First-principles data

We ran r2SCAN on HSE06 geometries on Be on Si's site next to vanadium (V, which isn't a vacancy) on Si's site in 4H-SiC in P63mc (4H polytype, charge -2, spin 1/2, on the hexagonal site of Si and the quasi-cubic site of Si, about Cs symmetry, nucleus: C with 3 Si at 1.86 to 1.87 Å and 1 V at 2.09 Å, 2.09 Å from the atom with the most spin) and found that its spin-up minus spin-down electron count in the atom's Voronoi cell is 0.006 electrons.